At the GGA-PBEsol level, a neutral N vacancy in Mg2La2Sb2N [I4/mmm] (35-atom cell) shows a density of states within about 0.4 eV of the Fermi energy of 0.370 states/eV per atom.
At the r2SCAN+SOC level, Ca substituting for Sr in Sr6TaO8 [Fm-3m] (1 in 12) shows a density of states within about 0.4 eV of the Fermi energy of 0.281 states/eV per atom.
At the GGA-PBEsol level, a N-for-O substitution (next to 2 Ir) in Ir₂CaBa₃O₉ [P-3m1] (3.7% N) shows a density of states within about 0.4 eV of the Fermi energy of 0.414 states/eV per atom, a spin polarization near E_F of -0.42 %, a cell spin magnetic moment of 7.813 μ_B and a maximum site-projected spin moment of 0.790 μ_B.
At the optB88-vdW level, Ta3Sn [Pm-3n] shows a density of states within about 0.4 eV of the Fermi energy of 1.055 states/eV per atom.